crystal, symmetry, case, method, remark, result
amorphous CaSi2 (a-CaSi2), -, generated by melt quenching, PBEsol, a learned potential made the glass, shortest distance from Ca to the nearest Ca 3.27 Å; shortest distance from Ca to the nearest Si 2.79 Å; shortest distance from Si to the nearest Si 2.29 Å
Al4Ca, I4/mmm, "randomly placed Al atoms on Ca sites, 6.0 per 100 lattice sites, or 30% of the Ca sites", PBEsol, "the lattice partly rebuilt itself on relaxing; a cell changed shape, which a film might not allow", shortest distance from Ca to the nearest Ca 3.78 Å; shortest distance from Ca to the nearest Al 3.05 Å; shortest distance from Al to the nearest Al 2.50 Å